{"formula": "InAlS₃", "sg": "P6₃mc, no. 186", "xc": "HSE06 hybrid DFT", "volume [Å³ per atom]": 23.1}
{"formula": "Hf₈Ni₉Sn₈", "sg": "P4̄m2, no. 115", "xc": "r2SCAN meta-GGA", "volume [Å³ per atom]": 18.1}
{"formula": "Ti₃WC₄", "sg": "Pm3̄m, no. 221", "xc": "r2SCAN meta-GGA", "volume [Å³ per atom]": 10.1}
{"formula": "CsZrSnF₇", "sg": "P1̄, no. 2", "xc": "r2SCAN meta-GGA", "volume [Å³ per atom]": 18.1}
{"formula": "Dy2Ni3B6", "sg": "Cmmm", "xc": "r2SCAN meta-GGA", "volume [Å³ per atom]": 10.4}
{"formula": "ordered ZnTe₀.₅Se₀.₅", "sg": "P4̄m2, no. 115", "xc": "HSE06+D3", "volume [Å³ per atom]": 24.8}
{"formula": "Ta₂SbSe₂", "sg": "R3m, no. 160", "xc": "r²SCAN+rVV10", "volume [Å³ per atom]": 21.5}
{"formula": "CeP2O7", "sg": "Pa-3", "xc": "r2SCAN meta-GGA", "volume [Å³ per atom]": 17.3}